Q: What does DD-PBE0 on HSE06 geometries give for a Hf interstitial (Hf_i) in monoclinic HfO2 (charge +3, spin 1/2, about C1 symmetry, nucleus: Hf with 7 O at 2.00 to 2.33 Å and 1 Hf at 2.56 Å, 2.56 Å from the atom with the most spin) (remark: hardly checked against measurements for such a metal; the orbital term is left out, and may be large; the isotropic part lacks core polarization)?
A: The isotropic ¹⁷⁷Hf hyperfine coupling a is 20.7 MHz and the axial ¹⁷⁷Hf hyperfine coupling b (A∥ = a + 2b) is 14.3 MHz.